Calculations on Ca5MnO6 (C2/m) with r2SCAN+U and HSE06 yield a frequency of the most intense IR-active phonon of 265 cm^-1, an infrared intensity I<sub>IR</sub> of the strongest IR-active phonon of 1698 km/mol, a summed IR intensity ΣI_IR of 8327 km/mol and a max. polar LO freq. of 580 cm^-1.
With r2SCAN+U, we obtain for Fe2(HPO3)3 (P63/m) an rms atomic displacement of iron per Cartesian direction at 0 K of 0.044 angstrom, an rms atomic displacement of hydrogen per Cartesian direction at 0 K of 0.131 angstrom, an rms atomic displacement of phosphorus per Cartesian direction at 0 K of 0.045 angstrom and an rms atomic displacement of oxygen per Cartesian direction at 0 K of 0.064 angstrom.
With DFT-r2SCAN, we obtain for PbPa<sub>2</sub>O<sub>6</sub> (P-3m1, no. 164) a calculated electronic band gap of 2.7 eV.
Calculations on AgInZrS<sub>4</sub> (Imma, no. 74) with DFT-r2SCAN yield a static dielectric constant of 26.
Calculations on electron transport in InS (R3m, no. 160) with r2SCAN + SOC yield a thermoelectric power (TEP) at 600 K with doping of 1e+18 per cubic centimetre of -369 μV K⁻¹, a thermoelectric power (TEP) at 600 K with doping of 1e+19 per cubic centimetre of -183 μV K⁻¹ and a thermoelectric power (TEP) at 600 K with doping of 1e+20 per cubic centimetre of -66 μV K⁻¹.
Calculations on Na4B2O5 (C2/c) with DFT-r2SCAN yield a calculated direct gap E<sub>g</sub>^dir of 4.57 eV.
With DFT-r2SCAN, we obtain for perovskite CsCaH<sub>3</sub> (Pm-3m, no. 221) (at 300 K) a phonon frequency below which 50% of the heat is carried of 133 cm^-1 and a phonon frequency below which 90% of the heat is carried of 169 cm^-1.
Calculations on Cs<sub>7</sub>Cd<sub>3</sub>Br<sub>13</sub> (I4/mcm, no. 140) with r2SCAN+rVV10 yield a max. phonon frequency of 215 cm^-1, a zone-center wavenumber ν<sub>LO</sub> of the highest longitudinal mode of 215 cm^-1, a mean vibrational frequency of 76 cm^-1, a Debye temperature θ<sub>D</sub> from the average phonon frequency of 147 K, a largest gap in the phonon spectrum of 15 cm^-1 and a zero-point energy (ZPE) of 14.2 meV/atom.
With DFT-HSE06, we obtain for Mg<sub>6</sub>ZnVO<sub>8</sub> (P4/mmm, no. 123) an ε<sub>inf</sub> of 3.38, a RI of 1.84, a birefringence Δn of 0.026, a below-gap reflectance of 0.087 and an electronic polarizability of 16.0 Å³ per formula unit.
With HSE06 + SOC, we obtain for ScSbSe<sub>3</sub> (P2<sub>1</sub>/m, no. 11) a Seebeck coefficient S of the undoped material in its most conductive direction at 600 K of -521 μV K⁻¹, a Seebeck coefficient S of the undoped material in its most conductive direction at 900 K of -315 μV K⁻¹, an undoped Seebeck coefficient along the second-best conducting direction at 600 K of 398 μV K⁻¹, an undoped Seebeck coefficient along the second-best conducting direction at 900 K of 301 μV K⁻¹, an undoped Seebeck coefficient along the third-best conducting direction at 600 K of 940 μV K⁻¹ and an undoped Seebeck coefficient along the third-best conducting direction at 900 K of 650 μV K⁻¹.
With r2SCAN+rVV10, we obtain for Cu<sub>3</sub>TaTe<sub>3</sub>S (R3m, no. 160) (at 300 K) a cubic-to-harmonic force ratio in percent at classical thermal displacements of 18, a percent 4-phonon contribution to τ⁻¹ of heat-carrying phonons of 8 and a coherence contribution to lattice thermal conductivity in percent of 1.
Calculations on La<sub>4</sub>N<sub>2</sub>Se<sub>3</sub> (C2/c, no. 15) (at 600 K) with r2SCAN+rVV10 yield a frequency at 50% cumulative lattice thermal conductivity for 100 nm grains of 50 cm^-1 and a frequency at 90% cumulative lattice thermal conductivity for 100 nm grains of 170 cm^-1.